{"formula": "Co1 Sc2 Si2", "sg": "P4/mbm", "case": "(100)-oriented surface, 6.1 Å film", "xc": "MACE-MPA-0 (machine-learned potential)", "surface formation energy [J m⁻²]": 1.6}
{"formula": "Ag1 Co1 H6 K2", "sg": "P-3m1", "case": "(11-20)-oriented surface, 8.4 Å film", "xc": "r2SCAN", "surface formation energy [J m⁻²]": 0.4}
{"formula": "TiSiO4 (titanium orthosilicate)", "sg": "P63mc", "case": "(10-10)-oriented surface, 4.8 Å film", "xc": "HSE06", "surface formation energy [J m⁻²]": 1.3}
{"formula": "Cs1 Mg1 Te2 Tl1", "sg": "C2/m", "case": "(010)-oriented surface, 7.0 Å film", "xc": "r2SCAN", "remark": "doubtful: it includes the strain energy of another functional's geometry", "surface formation energy [J m⁻²]": 0.3}
{"formula": "Bi1 O3 V1", "sg": "Pnma", "case": "(100)-oriented surface, 8.4 Å film", "xc": "r2SCAN+rVV10", "surface formation energy [J m⁻²]": 1.2}
{"formula": "Ag1 As1 Ba1 Te3", "sg": "P21/m", "case": "(110)-oriented surface, 7.8 Å film", "xc": "PET-OMAD-S (machine-learned potential)", "surface formation energy [J m⁻²]": 0.3}
{"formula": "Al3 Pd2 Sc3 Si1", "sg": "P-62m", "case": "(10-10)-oriented surface, 12.2 Å film", "xc": "WC", "remark": "doubtful: it includes the strain energy of another functional's geometry", "surface formation energy [J m⁻²]": 1.7}
{"formula": "NbPd2", "sg": "I4/mmm", "case": "(100) surface, 8.4 Å film", "xc": "mBEEF", "remark": "doubtful: it includes the strain energy of another functional's geometry", "surface formation energy [J m⁻²]": 2.3}
{"formula": "Ag3 Rh1 Zn4", "sg": "P4/mmm", "case": "(110)-oriented surface, 4.3 Å film", "xc": "PBEsol", "surface formation energy [J m⁻²]": 1.2}
{"formula": "alpha-digallium tetrabromide", "sg": "Pnna", "case": "(001)-oriented surface, 15.0 Å film", "xc": "r2SCAN", "surface formation energy [J m⁻²]": 0.0}
{"formula": "Al1 Au1 Ca1 Mg1", "sg": "C2/m", "case": "(001)-oriented surface, 15.1 Å film", "xc": "HSE06", "remark": "doubtful: it includes the strain energy of another functional's geometry", "surface formation energy [J m⁻²]": 0.9}
{"formula": "Mg1 Sc1 Zn3", "sg": "Cmcm", "case": "(001)-oriented surface, 4.3 Å film", "xc": "r2SCAN", "surface formation energy [J m⁻²]": 1.3}
{"formula": "C1 In2 Ni6", "sg": "Fm-3m", "case": "(111)-oriented surface, 4.3 Å film", "xc": "PBEsol", "surface formation energy [J m⁻²]": 1.6}
{"formula": "Mg1 Mo1 Ti2", "sg": "P4/mmm", "case": "(110)-oriented surface, 6.8 Å film", "xc": "optPBE-vdW", "surface formation energy [J m⁻²]": 1.8}
{"formula": "As1 Cu1 S1 Si1", "sg": "R3m", "case": "(11-20)-oriented surface, 7.5 Å film", "xc": "HSE06", "remark": "doubtful: it includes the strain energy of another functional's geometry", "surface formation energy [J m⁻²]": 0.6}
{"formula": "Ni1 Sb1 Sn1", "sg": "R-3m", "case": "(0001)-oriented surface, 7.0 Å film", "xc": "r2SCAN", "surface formation energy [J m⁻²]": 0.4}
{"formula": "Cu1 P4", "sg": "P21/c", "case": "(010)-oriented surface, 7.3 Å film", "xc": "WC", "remark": "doubtful: it includes the strain energy of another functional's geometry", "surface formation energy [J m⁻²]": 0.8}
{"formula": "Mo1 Pt1 Ti3", "sg": "Cmcm", "case": "(001)-oriented surface, 4.4 Å film", "xc": "PBEsol", "surface formation energy [J m⁻²]": 2.3}
{"formula": "Bi1 Ni1 O4", "sg": "I41md", "case": "(100)-oriented surface, 10.0 Å film", "xc": "PBEsol", "remark": "doubtful", "surface formation energy [J m⁻²]": 0.5}
{"formula": "V7Sn", "sg": "I4/mmm", "case": "(100) surface, 6.4 Å film", "xc": "HSE06", "remark": "doubtful: it includes the strain energy of another functional's geometry", "surface formation energy [J m⁻²]": 2.6}
{"formula": "Au1 La1 Y1 Zn1", "sg": "P4mm", "case": "(110)-oriented surface, 10.2 Å film", "xc": "r2SCAN+SOC", "surface formation energy [J m⁻²]": 1.0}
{"formula": "Ba1 Br3 Rb1", "sg": "Pmmn", "case": "(100)-oriented surface, 7.3 Å film", "xc": "MACE-MPA-0 (machine-learned potential)", "surface formation energy [J m⁻²]": 0.2}
{"formula": "K3ReH6", "sg": "Fm-3m", "case": "(110) surface, 6.0 Å film", "xc": "PBEsol", "surface formation energy [J m⁻²]": 0.3}
{"formula": "Au1 Ni1 Sb1 Sn1", "sg": "P3m1", "case": "(11-20)-oriented surface, 8.2 Å film", "xc": "PBEsol", "surface formation energy [J m⁻²]": 1.0}
{"formula": "Ba1 Sc1 Te3", "sg": "C2/m", "case": "(001)-oriented surface, 8.1 Å film", "xc": "PBEsol", "surface formation energy [J m⁻²]": 0.4}
{"formula": "Cu1 Ga1 Pt4", "sg": "C2/m", "case": "(100)-oriented surface, 16.5 Å film", "xc": "PBEsol", "surface formation energy [J m⁻²]": 2.0}
{"formula": "Al2 Ca3 Si2", "sg": "Immm", "case": "(010)-oriented surface, 8.9 Å film", "xc": "CHGNet 0.3.0 (machine-learned potential)", "surface formation energy [J m⁻²]": 0.6}
{"formula": "Ag2 Au5 Cu1", "sg": "I4/mmm", "case": "(100)-oriented surface, 4.0 Å film", "xc": "HSE06", "remark": "doubtful: it includes the strain energy of another functional's geometry", "surface formation energy [J m⁻²]": 1.0}
{"formula": "Ni3C", "sg": "P6322", "case": "(11-20) surface, 4.5 Å film", "xc": "HSE06", "remark": "doubtful: it includes the strain energy of another functional's geometry", "surface formation energy [J m⁻²]": 2.3}
{"formula": "MgZn2Te3", "sg": "C2221", "case": "(110) surface, 11.8 Å film", "xc": "r2SCAN+rVV10+SOC", "remark": "doubtful: it includes the strain energy of another functional's geometry", "surface formation energy [J m⁻²]": 0.6}
{"formula": "Zr6Ru5Pd", "sg": "Immm", "case": "(001) surface, 6.9 Å film", "xc": "PET-MAD-S 1.6 (machine-learned potential)", "surface formation energy [J m⁻²]": 2.3}
{"formula": "Ba1 Li1 P1", "sg": "P63/mmc", "case": "(11-20)-oriented surface, 4.5 Å film", "xc": "WC", "remark": "doubtful: it includes the strain energy of another functional's geometry", "surface formation energy [J m⁻²]": 0.6}